{"formula": "Zn6Nb7", "sg": "R-3m", "case": "(01-18) surface plane", "xc": "r²SCAN", "surface energy [J/m²]": 2.19}
{"formula": "In2ZnPt2", "sg": "P-3m1", "case": "(0001) surface plane", "xc": "r²SCAN", "surface energy [J/m²]": 1.00}